First-principles data

formula & system & theory & remark & result \\
\hline
Si (Fd-3m) with Te on 3.12% of the Si sites (1.5×10²¹ cm⁻³) & periodic array of neutral dopants, at the undoped r2SCAN lattice, no spin-orbit coupling & r²SCAN & the same calculation in HSE06 missed its lab check & calculated bandgap shift upon doping, measured between the host-like band edges -0.130 eV \\
amorphous oxide with a metal composition of In:Ga:Zn = 4:2:3 & O atom (bonded to 3 In and 1 Zn; 3.96 Å from the defect) at an O vacancy (charge +2; the missing O was bonded to 2 In, 1 Ga and 1 Zn; nearest metals Zn at 2.0 Å, In at 2.2 Å, Ga at 2.3 Å, In at 2.6 Å and Zn at 3.1 Å) & LAK on r²SCAN geometries & such values missed their lab check; a learned potential made the glass & ¹⁷O quadrupole coupling C_Q (eQV_zz/h) -3.52 MHz \\
V_O + 1H defect complex in low-density a-InGaZnO$_{4}$, ρ = 5.24 g cm⁻³ & Fermi level at E$_{c}$, μ referenced to ½E[O$_{2}$] and ½E[H$_{2}$] & DD-PBE0 & a learned potential made the glass; not checked against measurements & site-to-site variation (standard deviation) of ΔH$_{f}$ for the defect with charge +1 0.32 eV \\
Σ9 (111)/(-1-15)[1-10] asymmetric tilt grain boundary in fluorite NiSi2 & - & r²SCAN + Landauer transport & this method missed its lab check on pure metals' clean boundaries; a lower structure may exist & RA product 5.59 fΩ m²; mean reflection coefficient for electrons arriving from the (111) grain 76.4 %; mean reflection coefficient for electrons arriving from the (-1-15) grain 74.3 %; Landauer–Büttiker conductance per unit area 0.1348 ×10¹⁵ S/m² \\
conversion of adsorbed NH$_{3}$ and adsorbed iodine into adsorbed NH$_{2}$ and adsorbed HI on Ru(0001) & - & rev-vdW-DF2 & this method missed its lab check; only an estimate, as no saddle converged; the top lies below the separated reactants or products & E$_{act}$ vs. separately adsorbed reactants 2.16 eV \\
amorphous Ga-Zn mixed oxide with a molar Ga-to-Zn ratio of 5:1 & Ga atom (neighbours O at 1.89, 1.90, 1.92, 2.04 and 2.07 Å; nearest metal Ga at 2.93 Å; 4.33 Å from the defect) at an O vacancy (charge +1; the missing O was bonded to 3 Ga; nearest metals Ga at 1.8 Å, Ga at 2.0 Å, Ga at 2.3 Å, Ga at 3.2 Å and Ga at 3.7 Å) & r²SCAN & not checked against measurements; a learned potential made the glass; this method's Ga and In couplings were 30 to 70% too small in two measured radicals; the isotropic part lacks core polarization; this form is never the stable one in HSE06 & A$_{iso}$(⁶⁹Ga) 68.3 MHz; ⁶⁹Ga hyperfine tensor eigenvalue closest to zero 66.0 MHz; gallium-69 principal hyperfine parameter A of intermediate magnitude 66.3 MHz; largest-magnitude principal component of the gallium-69 hyperfine interaction 72.7 MHz \\
hydroxylated monoclinic ZrO$_{2}$(-111) with 4.5 bridging OH nm⁻² & bis(ethylcyclopentadienyl)ruthenium adsorbed on a full inhibitor layer of trimethoxy(propyl)silane (bound by Si(nPr)(OMe)3 + H* → SiC5H13O2* + CH4O; 2.3 per nm²), less one molecule per cell,, simulation cell cross-section 1.33 nm² & transition-state theory on optB88-vdW//r²SCAN+rVV10 & not checked against measurements; with estimated vibrations & E$_{a}$(molecular desorption, 250 °C) in the Arrhenius rate law 1.33 eV; log10[k$_{des}$,mol (s⁻¹)] at 150 °C 2.3; log10[k$_{des}$,mol (s⁻¹)] at 250 °C 5.4; log10[k$_{des}$,mol (s⁻¹)] at 350 °C 7.4 \\
cyclohexene adsorbed on α-cristobalite SiO2(101) with 4.9 single silanols per nm² & molecularly adsorbed at 0.61 per nm² & r²SCAN+rVV10 & - & total Bader charge summed over the adsorbate atoms, net of nuclear charge 0.05 e; adsorption-induced vacuum level shift -0.22 eV \\
short-circuited Mo(110)/wurtzite Al$_{0.67}$Sc$_{0.33}$N(0001)/Mo(110) capacitor & 8 cation planes thick, ordered alloy with zigzag chains of the rarer cation, bcc Mo strained to fit the film, abrupt single-domain model, with 2/3 N added for each outermost cation at its top interface, at the bottom electrode & r²SCAN+rVV10 & this method missed its lab check; an electrode reconstructed; includes any change in the interface's bonding & switching-induced shift of the electron injection barrier (P away from minus toward the electrode) -0.30 eV; change in electron barrier height on polarisation reversal (away from the electrode minus towards it, rescaled to a thick film) -0.30 eV; effective screening length of the electrodes -0.012 angstrom \\
atomic O adsorbed on β-Si3N4(0001) with 6.0 Si-H and 6.0 NH per nm² & areal density of adsorbates: 0.67 nm⁻² & HSE06-D3//r²SCAN+rVV10 & not checked against measurements; at best metastable, as a reacted form is lower in r2SCAN+rVV10; a bond of the surface opens & energy of adsorption, negative when adsorption is favorable -2.44 eV; adsorption energy per half O$_{2}$ molecule consumed, free O$_{2}$ as reference 0.27 eV \\
polar orthorhombic (Pca21) Hf$_{0.5}$Zr$_{0.5}$O$_{2}$ with La on 6.25% of the cation sites and compensating vacancies on 1.56% of the O sites & in-plane cell vectors of the polar phase's (001) plane scaled by 0% biaxial strain, own orientation of lowest energy, one special quasi-random Hf$_{15}$Zr$_{15}$La$_{2}$O$_{63}$ cell & r²SCAN+rVV10 & not checked against measurements & minimum pseudocubic lattice parameter 5.066 angstrom; pseudocubic lattice parameter b$_{pc}$, with a$_{pc}$ ≤ b$_{pc}$ ≤ c$_{pc}$ 5.109 angstrom; longest pseudocubic lattice constant 5.281 angstrom \\
cubic Y$_{2}$O$_{3}$ & yttrium-site beryllium, lattice site of multiplicity 8 and Wyckoff letter a, bonded to 6 O, bond lengths averaging 2.28 Å & r²SCAN with HSE06 band edges + a polaron self-interaction correction & the host's gap may be too narrow; the carriers probably lie mostly on the host's atoms; this method missed its lab check & acceptor level (0/-) above E$_{v}$ 1.53 eV; acceptor level (0/-) below E$_{c}$ 4.12 eV \\
gas-phase reaction GeCl3(NHiPr) → GeHCl3 + HN=CMe2 & - & transition-state theory on CCSD(T)//PBE0-D3(BJ) & not checked against measurements & log10 of the high-pressure-limit unimolecular rate constant k∞ in s⁻¹ at 200 °C -17.6; log10 of the high-pressure-limit unimolecular rate constant k∞ in s⁻¹ at 300 °C -12.3; log10 of the high-pressure-limit unimolecular rate constant k∞ in s⁻¹ at 400 °C -8.5 \\
an isolated pair of neutral Li atoms & lowest electronic state found, spin-unrestricted & scalar-relativistic r²SCAN & - & ⟨S²⟩ value at R = 0.25 Å 0.00; ⟨S²⟩ value at R = 0.3 Å 0.00; ⟨S²⟩ value at R = 0.35 Å 0.00; ⟨S²⟩ value at R = 0.4 Å 0.00; ⟨S²⟩ value at R = 0.45 Å 0.00; ⟨S²⟩ value at R = 0.5 Å 2.00 \\
t-phase Hf$_{0.5}$Zr$_{0.5}$O$_{2}$ (P42/nmc) with 12.5% In (cation-site basis) and 3.12% compensating O vacancies (O-site basis) & fully relaxed Hf$_{14}$Zr$_{14}$In$_{4}$O$_{62}$ supercell, one special quasi-random structure & HSE06 & not checked against measurements; the tetragonal cell is distorted, and is tetragonal only on average & minimum pseudocubic lattice parameter 5.091 angstrom; pseudocubic lattice parameter b$_{pc}$, with a$_{pc}$ ≤ b$_{pc}$ ≤ c$_{pc}$ 5.116 angstrom; longest pseudocubic lattice constant 5.181 angstrom \\
amorphous oxide with a metal composition of In:Ga:Zn = 3:1:1 & In atom (bonded to 4 O; 3.21 Å from the defect) at an O vacancy holding two H (charge +2; as one H on metal and a hydroxyl; the missing O was bonded to 3 In and 1 Ga; nearest metals Ga at 1.7 Å, In at 2.3 Å, In at 2.6 Å, In at 2.9 Å and In at 3.3 Å) & r²SCAN & such values missed their lab check, which had only other elements; a learned potential made the glass & C_Q (e²qQ/h) of ¹¹⁵In 243 MHz; EFG asymmetry parameter η 0.36 \\